DFT results

At the r2SCAN+rVV10 level, HCl adsorbed on β-Si3N4(0001) with 6.0 NH2 and 6.0 NH per nm² (coverage 0.67 per nm², intact) (remark: at best metastable, as a reacted form is lower in r2SCAN+rVV10) shows a net Bader charge on the adsorbate of 0.00 e and a vacuum level shift on adsorption of -0.19 eV.

At the RPBE on r2SCAN geometries level, substitutional Mo on the Ti site (Mo(Ti)) in B2 Ti1 (P6/mmm) (chemical-potential range limited by precipitation of the pure elements or by vacancies forming spontaneously, without other compounds as competing phases) (remark: not checked against measurements; may not be converged with the cell's size) shows a solution energy (Ti-rich, Mo from bulk Mo) of 1.77 eV and a solution energy (B-rich, Mo from bulk Mo) of -1.33 eV.

At the r2SCAN+rVV10//rev-vdW-DF2 level, Ru(cyclo[CCHCHCHCH]) adsorbed on Ru(0001) precovered with 3.9 O per nm² (slab area 1.02 × 10⁻¹⁴ cm² per cell) (remark: the same calculation in rev-vdW-DF2 missed its lab check on clean surfaces) shows a formation energy (against Ru(s), CH4(g) and H2(g)) of 7.11 eV and a change in adsorption energy from the clean surface (positive if weaker) of 1.20 eV.

According to r2SCAN-D4//ωB97X-D3(BJ), the gas-phase dissociative ionization e⁻ + HMe-amd → CH3NCCH3⁺ + NHMe + 2 e⁻ (parent molecule: N,N'-dimethylacetamidine) has a thermochemical threshold energy at 0 K of 9.36 eV.

According to r2SCAN, an O atom (bonded to 2 In, 1 Ga and 1 Zn; to 2 In and 1 Ga without the defect; 3.35 Å from the defect) at interstitial H (charge +1; as a hydroxyl; nearest metals Zn at 2.4 Å, Zn at 2.5 Å, In at 2.7 Å, Ga at 2.7 Å and Zn at 2.8 Å) in amorphous InGaZnO4 (cooled at 3 K/ps) (remark: such values missed their lab check; a learned potential made the glass; includes a lasting rearrangement of the glass) has a quadrupole coupling C_Q of ¹⁷O of -2.74 MHz and a field-gradient asymmetry η of 0.54.

At the PW6B95-D3(BJ)//ωB97X-D3(BJ) (ωB97X-V for some structures) level, the gas-phase reaction MoOF4 + Si(OH)3(Si(OH)3) → MoO(Si(OH)3)F3 + SiF(OH)3 (second reactant: a molecular model of an oxygen vacancy, which is an Si-Si bond; surface modeled: silica) (remark: not checked against measurements; another of the model's groups binds in the highest saddle, which may lie too low) shows an activation enthalpy at 298 K (from separated reactants, singlet path) of 48.1 kJ/mol.

According to TASK on r2SCAN geometries, the intrinsic stacking fault on (111) in Si (Fd-3m) (under 3% tensile strain along the plane's normal, counting the work against that constant stress, repeated every 45 Å) (remark: not checked against measurements; a shift away from the gap comes only from the repetition) has a calculated band gap narrowing of 0.010 eV, a valence band edge relative to the perfect crystal's of 0.054 eV and a conduction band edge relative to the perfect crystal's of 0.044 eV.

At the rev-vdW-DF2 on r2SCAN+rVV10 geometries level, one Ar atom on free-standing graphene with a six-atom hole (one ring) whose 6 rim atoms each carry one H (remark: r2SCAN+rVV10 missed its lab check on the few such cases measured) shows an adsorption energy (in its physisorption well, negative if bound) of -0.113 eV.

According to PBEsol, Al vacancy in Al2Ca (Fd-3m) (remark: the same calculation in r2SCAN missed its lab check on diffusion in compounds) has a migration barrier of 0.79 eV and an activation energy of diffusion, formation plus migration (stoichiometric crystal at 300 °C) of 2.09 eV.

According to RPBE//r2SCAN+rVV10, the reaction O-H* + Hf(NEtMe)4 → O-Hf(NEtMe)3* + HNEtMe (first ligand exchange) on hydroxylated α-Al2O3(0001), with 15.3 bridging OH per nm² (1.37 nm² cell) (remark: not checked against measurements) has an adsorption energy before reaction (negative if bound) of 1.63 eV, a reaction energy (from the separated reactants to the separated products, at the best site found) of -0.09 eV and a reaction energy (from the separated reactants to the adsorbed products, before desorption) of 2.06 eV.

According to HSE06 ΔSCF on r2SCAN geometries, a vacancy of Si next to interstitial H in 4H-SiC (P63mc) (4H polytype, charge -3, on the Si site with 4 C at 1.88 to 1.89 Å, atom: C with 1 H at 1.10 Å and 3 Si at 1.85 to 1.87 Å, 1.1 Å from the defect) (remark: such values missed their lab check; it made C-H's shift too negative) has a core-level C 1s binding-energy shift (relative to the same site in the perfect crystal) of -1.39 eV and a core-level C 1s binding-energy shift (relative to the mean over C's sites in the perfect crystal) of -1.41 eV.

According to HSE06, an O vacancy holding one H in amorphous In-Ga oxide (In:Ga = 1:1) (Fermi level at the conduction band minimum, against ½O2 and ½H2) (remark: a learned potential made the glass; not checked against measurements) has a standard deviation over sites of the formation energy (charge +1) of 0.39 eV.

At the scalar-relativistic r2SCAN level, a single gas-phase pair of neutral O and K atoms (best candidate found for the electronic ground state) shows an energy of the next electron configuration found above the lowest (0.15 Å apart) of 0.45 eV, an energy of the next electron configuration found above the lowest (0.2 Å apart) of 0.20 eV, an energy of the next electron configuration found above the lowest (0.25 Å apart) of 0.34 eV, an energy of the next electron configuration found above the lowest (0.3 Å apart) of 0.19 eV, an energy of the next electron configuration found above the lowest (0.35 Å apart) of 0.60 eV and an energy of the next electron configuration found above the lowest (0.45 Å apart) of 0.76 eV.

At the transition-state theory on rev-vdW-DF2//r2SCAN+rVV10 (no better than guessing on published processes) level, the initial uptake of tetrakis(dimethylamido)hafnium after the inhibitor (diethylamino)trimethylsilane (100 Pa; a layer with a one-molecule gap in each cell wherever it stays) on W(110) (bare) against a-Si₃N₄ terminated by NH₂ at 4.3 per nm² and NH at 4.3 per nm² (partial pressure of the precursor: 10 Pa) (remark: this method missed its lab check on sticking probabilities; first steps on ideal surfaces, not a film's selectivity; one patch of a glass that a learned potential made; the slab has a lower form; this approach missed its lab check on selectivity; uptake on W(110) may be too high) shows a log10 of the uptake rate on W(110) over that on Si3N4 (150 °C) of 3.5, a log10 of the uptake rate on W(110) over that on Si3N4 (250 °C) of 4.8 and a log10 of the uptake rate on W(110) over that on Si3N4 (350 °C) of 5.0.

According to r2SCAN+rVV10, one He atom in amorphous phase of Al₂SiO₅ (site of lowest insertion energy in one supercell, nearest atom of the unperturbed glass 2.62 Å from its center, tightest contact He–O 2.64 Å) (remark: not checked against measurements; a learned potential made the glass) has a solution energy (from the free gas, negative if bound) of 0.02 eV and a zero-point correction to the solution energy of 0.03 eV.

At the rev-vdW-DF2 level, Hf(HN(CH3)2)(NH2) adsorbed on Hf/N-terminated HfN(100) (remark: the program warned about an electronic state) shows a net Bader charge on the adsorbate of 0.19 e, a work function change on adsorption (one adsorbate per 1.03 nm²) of -0.83 eV and a highest harmonic wavenumber of the adsorbate of 3364 cm-1.

At the ωB97M-V//ωB97X-D3(BJ) level, the gas-phase ion-pair formation e⁻ + Pt(CO)2(SMe2) → Pt(CO)2⁻ + Me2S⁺ + e⁻ (remark: not checked against measurements) shows a thermochemical threshold energy at 0 K of 8.47 eV.

At the r2SCAN+rVV10 level, the etch step (*O)SiF3 + H(g) → *OH + SiF3(g) (H• breaking the last Si-O back bond, from the O side; once the site has reacted with 2 HF) on α-cristobalite SiO₂(101) surface with a coverage of 4.9 F/nm² (simulation box with 1.63 nm² in-plane area) (remark: charges from the smooth valence density) shows a Bader charge of the reacting Si atom at the transition state of 2.97 e, a Bader charge of the reacting O atom at the transition state of -1.39 e and a Bader charge of the reacting H atom at the transition state of 0.11 e.

According to r2SCAN, an In atom (bonded to 5 O; 2.52 Å from the defect) at an O vacancy holding two H (charge +2; as one H on metal and a hydroxyl; the missing O was bonded to 1 In, 1 Ga and 2 Zn; nearest metals Ga at 1.8 Å, Zn at 2.1 Å, In at 2.5 Å, Zn at 2.9 Å and Zn at 3.5 Å) in In-Ga-Zn oxide (amorphous, 4:2:3 metal atomic ratio) (remark: not checked against measurements; a learned potential made the glass; without the cell's charged background, about 0.2 eV higher per unit of positive charge; with the core hole its sign may differ) has an initial-state In 1s binding-energy shift (relative to its element's mean in the defect-free film) of 0.51 eV and an initial-state In 1s binding-energy shift (relative to the same atom without the defect) of 0.37 eV.

According to r2SCAN+rVV10 on rescaled rev-vdW-DF2 geometries, a single Hf-for-Al substitution 2.1 Å under the mixed Al–Ni termination of NiAl(110) (remark: the same calculation in rev-vdW-DF2 missed its lab check on pure metals) has a substitution energy (Hf taken from solid Hf, Al returned to solid Al) of 0.65 eV and a segregation energy (from the like site 4.2 Å deep, negative if this site is favored) of -0.25 eV.

At the PBEsol level, Sn3 Zr5 (P6₃/mcm) (r2SCAN-optimized geometry) shows a mean Fermi velocity of 3.32 ×10⁵ m/s.

At the r2SCAN+rVV10 level, one Li atom on free-standing monolayer 1H-WS2 with one S vacancy in the upper face (where it lands from above) shows a Bader charge of Li of 0.91 e, a Hirshfeld moment of Li of 0.02 μB, a net spin moment of 1 μB and a shortest Li-W distance of 2.90 Å.

At the B2GP-PLYP-D3(BJ)//ωB97X-D3(BJ) level, the gas-phase dissociation SiH2(OEt)2 → SiH(OEt)2 + H (remark: not checked against measurements) shows a bond dissociation energy at 0 K of 3.95 eV.

According to ωB97X-D3(BJ), gaseous [(AlH3)2]⁻ (doublet, rearranged, anion of: aluminium trihydride dimer) has a lowest Hirshfeld spin population on one H atom of 0.00 and a highest Hirshfeld spin population on one H atom of 0.05.